Task: estimate the the study of doping limits (r2SCAN+rVV10, against HSE06's band edges) result for NaRhSeS [R3m].
Answer: p-type doping limit relative to the valence band maximum -0.95 eV and n-type doping limit (E_CBM − EF) 0.18 eV

Q: What does r2SCAN meta-GGA give for WAlC₂ [No. 194]?
A: The V/N is 9.8 A^3/atom.

Task: estimate the r2SCAN meta-GGA result for Ba₂Os₂Cu₄As₃P₂ [No. 139].
Answer: compression modulus 86 GPa

Task: estimate the r2SCAN+rVV10 result for the (110) face of half-Heusler ScRhTe (atoms: as cut).
Answer: semilocal ionization energy 3.74 eV and CBM depth below vacuum (semi-local functional) 2.88 eV

Task: estimate the DFT (PBEsol) result for BaHf2N3 [P-3m1].
Answer: compression modulus 176 GPa

Q: What does r2SCAN meta-GGA give for Ac₂Pd₆Si [No. 166]?
A: The crystallographic density Dx is 10.51 g/cm^3, the formation energy with respect to competing phases is -20 meV atom⁻¹, the E_coh is 4.90 eV per atom and the DOS(EF) is 0.45 per eV per atom.

Task: estimate the r2SCAN meta-GGA result for Ca3ScAlSiS8 [P21/m].
Answer: shear elastic modulus 23 GPa and elastic modulus (E) 61 GPa

Q: What does r2SCAN meta-GGA give for the (010) face of Co₂PtGe₄As₂ [No. 14]?
A: The surface energy σ is 1.09 J m⁻².